Computed values

compound, space group, functional, result
Tl2TcCl4F2, C2/m, r²SCAN+rVV10, electron effective mass m_n* (density of states) 3.8 m_0; N_c at 300 K 1.9e+20 cm⁻³; energy of the next same-spin conduction band above the lowest conduction band 0.59 eV; m_h* 5.1 m_0; valence band DOS mass 6.0 m_0; valence band effective density of states N_v at 300 K 3.7e+20 cm⁻³
C13H8Br3NO, P-1, r²SCAN+rVV10, electron effective mass m_n* (density of states) 6.8 m_0; N_c at 300 K 4.5e+20 cm⁻³; energy difference between the first and second conduction bands 0.23 eV; m_h* 4.7 m_0; valence band DOS mass 6.0 m_0; valence band effective density of states N_v at 300 K 3.7e+20 cm⁻³
K4Mg2PbSn, Amm2, r²SCAN, electron effective mass m_n* (density of states) 0.21 m_0; N_c at 300 K 2.4e+18 cm⁻³; energy difference between the first and second conduction bands 0.07 eV; m_h* 0.94 m_0; valence band DOS mass 1.2 m_0; valence band effective density of states N_v at 300 K 3.1e+19 cm⁻³
Tl2HgPuCl6, R3, r²SCAN+rVV10, electron effective mass m_n* (density of states) 16 m_0; N_c at 300 K 1.6e+21 cm⁻³; energy of the next same-spin conduction band above the lowest conduction band 0.31 eV; absolute energy difference between the majority- and minority-spin conduction band edges 1.04 eV; m_h* 3.0 m_0; valence band DOS mass 2.3 m_0
Rb4MgH6, P4/mnc, r²SCAN, electron effective mass m_n* (density of states) 0.52 m_0; N_c at 300 K 9.4e+18 cm⁻³; energy difference between the first and second conduction bands 1.67 eV; m_h* 6.9 m_0; valence band DOS mass 14 m_0; valence band effective density of states N_v at 300 K 1.3e+21 cm⁻³
LiCd2GaO4, I-4, r²SCAN, electron effective mass m_n* (density of states) 0.28 m_0; N_c at 300 K 3.7e+18 cm⁻³; energy difference between the first and second conduction bands 4.27 eV; m_h* 2.2 m_0; valence band DOS mass 2.7 m_0; valence band effective density of states N_v at 300 K 1.1e+20 cm⁻³
MgSO4·4H2O, P2_1/c, r²SCAN+rVV10, electron effective mass m_n* (density of states) 0.51 m_0; N_c at 300 K 9.3e+18 cm⁻³; energy difference between the first and second conduction bands 0.75 eV; m_h* 22 m_0; valence band DOS mass 15 m_0; valence band effective density of states N_v at 300 K 1.5e+21 cm⁻³
SrYAgSe3, C2/m, r²SCAN+rVV10, electron effective mass m_n* (density of states) 0.46 m_0; N_c at 300 K 7.9e+18 cm⁻³; energy difference between the first and second conduction bands 0.62 eV; m_h* 0.54 m_0; valence band DOS mass 0.95 m_0; valence band effective density of states N_v at 300 K 2.3e+19 cm⁻³
Sr7SnN6, Pbcn, r²SCAN, electron effective mass m_n* (density of states) 0.28 m_0; N_c at 300 K 3.6e+18 cm⁻³; energy difference between the first and second conduction bands 0.99 eV; m_h* 7.2 m_0; valence band DOS mass 8.3 m_0; valence band effective density of states N_v at 300 K 6e+20 cm⁻³
NaLiThF6, P4_2nm, r²SCAN, electron effective mass m_n* (density of states) 19 m_0; N_c at 300 K 2.1e+21 cm⁻³; energy difference between the first and second conduction bands 0.00 eV; m_h* 12 m_0; valence band DOS mass 21 m_0; valence band effective density of states N_v at 300 K 2.4e+21 cm⁻³
Cs3PbIn3Br8, R-3m, r²SCAN+rVV10, electron effective mass m_n* (density of states) 0.56 m_0; N_c at 300 K 1e+19 cm⁻³; energy difference between the first and second conduction bands 0.63 eV; m_h* 2.3 m_0; valence band DOS mass 3.8 m_0; valence band effective density of states N_v at 300 K 1.8e+20 cm⁻³
KTlCl4, I4_1/a, r²SCAN+rVV10, electron effective mass m_n* (density of states) 0.70 m_0; N_c at 300 K 1.5e+19 cm⁻³; energy difference between the first and second conduction bands 0.70 eV; m_h* 6.2 m_0; valence band DOS mass 12 m_0; valence band effective density of states N_v at 300 K 1.1e+21 cm⁻³
Zr3Pt3As4, I-43d, r²SCAN, electron effective mass m_n* (density of states) 4.0 m_0; N_c at 300 K 2e+20 cm⁻³; energy difference between the first and second conduction bands 0.00 eV; m_h* 1.3 m_0; valence band DOS mass 8.1 m_0; valence band effective density of states N_v at 300 K 5.8e+20 cm⁻³
Sr2CrWO6, I4/mmm, r²SCAN+U, electron effective mass m_n* (density of states) 6.8 m_0; N_c at 300 K 4.4e+20 cm⁻³; energy of the next same-spin conduction band above the lowest conduction band 0.00 eV; m_h* 1.4 m_0; valence band DOS mass 2.8 m_0; valence band effective density of states N_v at 300 K 1.2e+20 cm⁻³
Na3CeU2N6, C2/m, r²SCAN, electron effective mass m_n* (density of states) 7.6 m_0; N_c at 300 K 5.2e+20 cm⁻³; energy of the next same-spin conduction band above the lowest conduction band 0.00 eV; m_h* 31 m_0; valence band DOS mass 13 m_0; valence band effective density of states N_v at 300 K 1.2e+21 cm⁻³
Li3Mn2TaS6, C2/m, r²SCAN, electron effective mass m_n* (density of states) 1.8 m_0; N_c at 300 K 6e+19 cm⁻³; energy of the next same-spin conduction band above the lowest conduction band 0.35 eV; m_h* 0.61 m_0; valence band DOS mass 0.59 m_0; valence band effective density of states N_v at 300 K 1.1e+19 cm⁻³